{"formula": "α-aluminum oxide", "case": "magnesium replacing aluminum adjacent to chlorine replacing oxygen, charge +1, spin 1/2, about C1 symmetry, nucleus: O with 4 Al at 1.89 to 2.08 Å, 2.37 Å from the atom with the most spin", "xc": "r2SCAN on HSE06 geometries", "remark": "this charge is never the stable one", "quadrupolar coupling constant χ of oxygen-17 [MHz]": -2.55, "atomic spin population (Voronoi partitioning) [electrons]": 0.256}